Computed values

[r²SCAN molecular dynamics] pristine Ru(0001) after an uptake of 5.3 O atoms nm⁻², recoil ejection of Ru from the surface, kick along the outward normal to the Ru atom, which has 9 Ru-Ru and 2 Ru-O bonds to the surface and lies 1.21 Å below the highest atom, 0.76 nm² cell at 0 K (remark: not checked against measurements): est. post-escape outward K.E. of Ru (recoil energy 11.19 eV) = 0.17 eV, est. post-escape outward K.E. of Ru (recoil energy 12.51 eV) = 2.05 eV